Simulation summary

PdPtSi$_2$ [Pmc2$_1$, #26] (lattice fixed to that of PdNiSi$_2$) was studied in RPBE, where its N(E) within ~0.2 eV of E$_F$ equals 0.230 states/eV per atom. WNb [Cmmm, #65] (lattice fixed to that of WMo) was studied in PBE, where its N(E) within ~0.2 eV of E$_F$ equals 0.550 states/eV per atom and its mean carrier speed at the Fermi energy equals 8.253 10⁵ m/s.